Simulation summary

| Compound | Space group | Theory | Result |
|---|---|---|---|
| SrMg2N2 | P-3m1 | r2SCAN with spin–orbit coupling | spin splitting of the valence band 0.00 meV; linear-in-k valence-band spin-splitting parameter 0.00 eV Å; CB spin splitting 0.00 meV; linear spin-splitting coefficient of the conduction band 0.00 eV Å |
| orthorhombic Cs2ZnGe2O6 | C2221 | r2SCAN with spin–orbit coupling | spin splitting of the valence band 0.00 meV; CB spin splitting 0.00 meV |
| rhombohedral CdNiF6 | R-3 | r2SCAN with spin–orbit coupling | spin splitting of the valence band 0.00 meV; linear-in-k valence-band spin-splitting parameter 0.00 eV Å; CB spin splitting 0.00 meV; linear spin-splitting coefficient of the conduction band 0.00 eV Å |
| Pt(NO3)2 | P21/c | r2SCAN with spin–orbit coupling | spin splitting of the valence band 0.00 meV; linear-in-k valence-band spin-splitting parameter 0.00 eV Å; CB spin splitting 0.00 meV; linear spin-splitting coefficient of the conduction band 0.00 eV Å |